Simulation summary

crystal	space group	case	method	remark	result	experiment
orthorhombic Sr2Sc2Ag2Te3Se3	Amm2	-	mTASK	-	onset of strong absorption (10 per μm) 2.635 eV; reflectance at 589 nm 23.41 %; refractive index at 589 nm 2.874; extinction coefficient at 589 nm 0.042; refractive index at 193 nm 2.058; extinction coefficient at 193 nm 1.470	-
orthorhombic InGaO3	Cmc21	-	rev-vdW-DF2	-	onset of strong absorption (10 per μm) 3.067 eV; reflectance at 589 nm 14.66 %; refractive index at 589 nm 2.232; extinction coefficient at 589 nm 0.123; refractive index at 193 nm 2.018; extinction coefficient at 193 nm 0.765	-
Li3PSe4	I-42m	-	PBEsol+D3(BJ)	doubtful: it relaxed to a cell whose proportions differ from the given one's by over 8%	onset of strong absorption (10 per μm) 2.699 eV; reflectance at 589 nm 24.28 %; refractive index at 589 nm 2.942; extinction coefficient at 589 nm 0.046; refractive index at 193 nm 2.749; extinction coefficient at 193 nm 1.659	-
rhombohedral BaGa2B2O7	R32	-	DFT (PBEsol)	-	onset of strong absorption (10 per μm) 5.622 eV; reflectance at 589 nm 6.784 %; refractive index at 589 nm 1.704; extinction coefficient at 589 nm 0.000; refractive index at 193 nm 1.957; extinction coefficient at 193 nm 0.332	-
WMoSTe3	P21/m	-	HSE06 hybrid DFT	-	onset of strong absorption (10 per μm) 1.690 eV; reflectance at 589 nm 42.28 %; refractive index at 589 nm 4.520; extinction coefficient at 589 nm 0.924; refractive index at 193 nm 1.481; extinction coefficient at 193 nm 2.195	-
triclinic Al5InGa6O18	P1	-	DFT (PBEsol)	-	onset of strong absorption (10 per μm) 4.359 eV; reflectance at 589 nm 8.648 %; refractive index at 589 nm 1.833; extinction coefficient at 589 nm 0.000; refractive index at 193 nm 1.847; extinction coefficient at 193 nm 0.474	-
monoclinic ordered Al1.5Ga2.5C3	Pm	-	DFT-LDA	-	onset of strong absorption (10 per μm) 2.721 eV; reflectance at 589 nm 31.85 %; refractive index at 589 nm 3.586; extinction coefficient at 589 nm 0.123; refractive index at 193 nm 2.497; extinction coefficient at 193 nm 2.405	-
rhombohedral FeNiTi2O6	R3	-	r2SCAN meta-GGA	-	onset of strong absorption (10 per μm) 2.696 eV; reflectance at 589 nm 18.28 %; refractive index at 589 nm 2.491; extinction coefficient at 589 nm 0.080; refractive index at 193 nm 2.102	-
tetragonal Tl2CdTiO4	I-4	-	HSE06 hybrid DFT	-	onset of strong absorption (10 per μm) 3.553 eV; reflectance at 589 nm 13.87 %; refractive index at 589 nm 2.187; extinction coefficient at 589 nm 0.000; refractive index at 193 nm 2.233; extinction coefficient at 193 nm 1.000	-
monoclinic Cu2AlInS4	C2	-	B3PW91	-	onset of strong absorption (10 per μm) 3.447 eV; reflectance at 589 nm 19.45 %; refractive index at 589 nm 2.578; extinction coefficient at 589 nm 0.000; refractive index at 193 nm 2.681; extinction coefficient at 193 nm 1.016	-
monoclinic Li8ZnCdN4	P2/m	-	TASK	-	onset of strong absorption (10 per μm) 2.922 eV; reflectance at 589 nm 17.80 %; refractive index at 589 nm 2.460; extinction coefficient at 589 nm 0.001; refractive index at 193 nm 1.827; extinction coefficient at 193 nm 1.121	-
Li2Cu6ZrTiTe8	F-43m	-	PBEsol0	-	onset of strong absorption (10 per μm) 3.029 eV; reflectance at 589 nm 24.01 %; refractive index at 589 nm 2.922; extinction coefficient at 589 nm 0.000; refractive index at 193 nm 2.183; extinction coefficient at 193 nm 1.701	-
orthorhombic BaLuAgS3	Cmcm	-	HSE06 hybrid DFT	-	onset of strong absorption (10 per μm) 3.928 eV; reflectance at 589 nm 21.05 %; refractive index at 589 nm 2.696; extinction coefficient at 589 nm 0.000; refractive index at 193 nm 2.192; extinction coefficient at 193 nm 1.828	-
orthorhombic La2SSe2	Cmcm	-	BEEF-vdW	-	onset of strong absorption (10 per μm) 2.348 eV; reflectance at 589 nm 30.05 %; refractive index at 589 nm 3.408; extinction coefficient at 589 nm 0.235; refractive index at 193 nm 1.860; extinction coefficient at 193 nm 1.988	-
monoclinic GaIn2N3	Cc	-	evGW@r2SCAN	-	onset of strong absorption (10 per μm) 2.311 eV; reflectance at 589 nm 20.20 %; refractive index at 589 nm 2.556; extinction coefficient at 589 nm 0.409; refractive index at 193 nm 2.389; extinction coefficient at 193 nm 1.261	-
orthorhombic BaSrLa2Cu2S6	Amm2	-	HSE06 hybrid DFT	-	onset of strong absorption (10 per μm) 3.804 eV; reflectance at 589 nm 18.75 %; refractive index at 589 nm 2.527; extinction coefficient at 589 nm 0.000; refractive index at 193 nm 2.620; extinction coefficient at 193 nm 1.131	-
rhombohedral Sn4SO7	R3	-	HSE06 hybrid DFT	-	onset of strong absorption (10 per μm) 3.779 eV; reflectance at 589 nm 17.35 %; refractive index at 589 nm 2.397; refractive index at 193 nm 2.275; extinction coefficient at 193 nm 0.982	-
langasite-type Sr3Al3Si2NbO14	-	-	HSE06 hybrid DFT	-	onset of strong absorption (10 per μm) 5.684 eV; reflectance at 589 nm 7.399 %; refractive index at 589 nm 1.747; extinction coefficient at 589 nm 0.000; refractive index at 193 nm 1.907; extinction coefficient at 193 nm 0.394	-
KAu2PSe4	I222	-	HSE06 hybrid DFT	-	onset of strong absorption (10 per μm) 3.031 eV; reflectance at 589 nm 21.48 %; refractive index at 589 nm 2.727; extinction coefficient at 589 nm 0.035; refractive index at 193 nm 1.956; extinction coefficient at 193 nm 1.316	-
monoclinic Ag2ZnCoTeO6	C2	-	r2SCAN meta-GGA	-	onset of strong absorption (10 per μm) 3.685 eV; reflectance at 589 nm 13.92 %; refractive index at 589 nm 2.187; extinction coefficient at 589 nm 0.074; refractive index at 193 nm 1.720; extinction coefficient at 193 nm 1.052	-
monoclinic Sc4TaNb3O16	C2	-	HSE06 hybrid DFT	-	onset of strong absorption (10 per μm) 5.262 eV; reflectance at 589 nm 13.98 %; refractive index at 589 nm 2.195; extinction coefficient at 589 nm 0.000; refractive index at 193 nm 2.866; extinction coefficient at 193 nm 1.049	-
Zn3AsPO8	P1	-	HSE06 hybrid DFT	-	onset of strong absorption (10 per μm) 6.028 eV; reflectance at 589 nm 7.305 %; refractive index at 589 nm 1.741; extinction coefficient at 589 nm 0.000; refractive index at 193 nm 2.025; extinction coefficient at 193 nm 0.227	-
pyrite-type SnO2	-	-	M05-2X	-	onset of strong absorption (10 per μm) 6.769 eV; reflectance at 589 nm 8.114 %; refractive index at 589 nm 1.797; refractive index at 193 nm 2.045; extinction coefficient at 193 nm 0.001	SnO2 (P42/mnm): refractive index = 2.1
tetragonal MgSO4	I-4	Te_S, sublattice concentration 1/4	DFT (PBEsol)	-	onset of strong absorption (10 per μm) 4.455 eV; reflectance at 589 nm 4.608 %; refractive index at 589 nm 1.547; extinction coefficient at 589 nm 0.000; refractive index at 193 nm 1.679; extinction coefficient at 193 nm 0.015	-